Calculated properties

| formula | symmetry | theory | unit-cell parameter a [Å] | c-axis lattice parameter [Å] | crystal density [g cm⁻³] | average nearest-neighbor distance [Å] | shortest nearest-neighbor distance [Å] |
|---|---|---|---|---|---|---|---|
| BaGa | I4/mmm | r²SCAN | 7.469 | 9.215 | 5.351 | 3.054 | 2.637 |